Computed values

ordered In<sub>0.5</sub>Al<sub>0.5</sub>Sb (No. 115) | Boltzmann equation in r2SCAN+rVV10 | share of the lattice thermal conductivity that is tunnelling between modes at 300 K by the Boltzmann equation in r2SCAN 0.28 % | ratio of the best direction's lattice thermal conductivity to the worst's at 300 K by the Boltzmann equation in r2SCAN 1.26 | lattice thermal conductivity in its worst direction at 300 K by the Boltzmann equation in r2SCAN 13.75 W/(m K) | mean width of the phonons, as a share of their frequency, at 300 K by the Boltzmann equation in r2SCAN 0.57 % | mean lattice thermal conductivity at 300 K by the Boltzmann equation in r2SCAN 16.18 W/(m K)
Al5 Se8 (No. 216), (311) slab | r²SCAN | surface energy 0.22 J/m²
Al3 Fe1 (No. 136) | r²SCAN | bulk modulus 121 GPa
Cr4 Li1 Mg1 Se8 (No. 216) | r²SCAN | volume 21.5 Å³ per atom
TaSe2 (P-6m2) | r2SCAN+rVV10, with independent particles | film's extinction coefficient k at 365 nm 1.15 | film's refractive index n at 365 nm 3.15
TiNbB2 (Amm2), double counting: fixed, kelvin: 600 | r2SCAN+DMFT at 600 K with a fixed double counting, paramagnetic | paramagnet's gap by DMFT 0.0 eV | mass enhancement by DMFT 1.10 | electronic heat capacity coefficient γ by DMFT, per formula unit 4.1 mJ/(mol K²) | paramagnet's largest lasting local moment along one axis by DMFT 0.10 μB | largest instantaneous local moment along one axis by DMFT 1.69 μB
Ta5 W3 (No. 123) | r2SCAN+rVV10 | density 17.82 g/cm³ | energy above competing phases 1 meV/atom | cohesive energy 8.45 eV/atom | states at Fermi level 0.85 per eV per atom
Ti3V2O9 (C2/c) | r2SCAN+U, quasi-harmonic to first order | mean linear thermal expansion at 300 K by r2SCAN+U 6.6 10⁻⁶/K | mean linear thermal expansion from 300 to 1000 K by r2SCAN+U 8.1 10⁻⁶/K | mean Grüneisen parameter at 300 K by r2SCAN+U 1.43 | thermal pressure coefficient at 300 K by r2SCAN+U 4.24 MPa/K